CrRuIr6 intermetallic (space group P4/mmm), Ag replacing Ru (AgRu), 1 in 4
functional: SevenNet-l3i5 (machine-learned potential)
substitution energy: 1.48 eV